DFT results

* gas-phase dissociative electron attachment e⁻ + MoCp2F → MoCpF + Cp⁻: PBE0-D3(BJ)//ωB97X-D3(BJ) (remark: not checked against measurements) thermochemical threshold energy at 0 K 1.55 eV